Simulation summary

[PET-OMat-S (machine-learned potential)] In6GaAlN8 (space group P3m1), neutral N interstitial, 32-atom cell, from the pure elements: formation energy = 3.39 eV
[PBEsol] La2Au4GaSi3 (space group P-4m2, #115), Ge-for-Si substitution (4-fold site), 1 in 12: substitutional energy = 0.01 eV
[MACE-MPA-0 (machine-learned potential)] Co2PtCu5 (space group Cmmm, #65), neutral Cu vacancy (next to 4 Co, 6 Cu and 2 Pt), 32-atom cell, from the pure elements: formation energy = 1.24 eV
[PBEsol] U2Ir2Sn (space group P4/mbm, #127): average DOS within approximately ±0.4 eV of the Fermi level = 2.111 states/eV per atom, spin polarization near E_F = 45.61 %, max. atomic spin moment m_s = 0.867 μ_B
[PBEsol] NiBi4 (space group P4/nbm, #125) (remark: without LO-TO splitting): maximum zone-center phonon frequency (no LO-TO splitting) = 129 cm⁻¹
[HSE06] IrAlF6 (space group R-3, #148), neutral Al vacancy, 32-atom cell: calculated width of the largest electronic gap close to E_F = 1.988 eV, calculated E_gap (HOMO-LUMO) = 1.988 eV, total magnetization of the cell = 3 μ_B, max. atomic spin moment m_s = 0.538 μ_B
[DD-r2SCANH] NaLi2MoF6 (space group R-3, #148), O-for-F substitution, 1 in 24: calculated width of the largest electronic gap close to E_F = 5.680 eV, calculated E_gap (HOMO-LUMO) = 5.680 eV, total magnetization of the cell = 11 μ_B, max. atomic spin moment m_s = 2.047 μ_B
[OFR2] CoPdAu2In (space group P3m1, #156), neutral antisite In on the Au sublattice (11-fold site), 30-atom cell: average DOS within approximately ±0.4 eV of the Fermi level = 0.534 states/eV per atom, spin polarization near E_F = 0.59 %, total magnetization of the cell = 0.105 μ_B, max. atomic spin moment m_s = 2.027 μ_B
[PBEsol+DMFT] (110) PdNiCu surface (space group I4mm, #107), 5.6 Å film: calculated band gap = 0.00 eV
[WC] Ti8FeCoRh2 (space group I4/mmm, #139): average DOS within approximately ±0.4 eV of the Fermi level = 0.938 states/eV per atom
[SevenNet-l3i5 (machine-learned potential)] Zr2N2O (space group I4/mmm): average volume per atom = 18.3 Å³ per atom
[r²SCAN] BaPdCuGa2 (space group Cmme), Au substituting for Pd, 1 in 6: substitutional energy = 0.39 eV
[r2SCAN+SOC] (010) PdTeSe surface (space group P2_1/m, #11), 7.8 Å film (remark: doubtful: it includes the strain energy of another functional's geometry): γ_surf = 0.68 J m⁻²
[MACE-MPA-0 (machine-learned potential)] ZrPd6In (space group P4/mmm, #123), Hf-for-Zr substitution, 1 in 4: substitutional energy = -0.23 eV
[MACE-MPA-0+D3(BJ) (machine-learned potential)] černýite (Cu2CdSnS4), Hg-for-Cd substitution, 1 in 4: substitutional energy = 0.88 eV
[PBEsol] HfVAu4 (space group P4/mmm, #123): c13 = 130.1 GPa, c33 = 303.2 GPa, c44 = 78.16 GPa, max. atomic spin moment m_s = 1.754 μ_B, Hill-averaged Poisson ratio = 0.374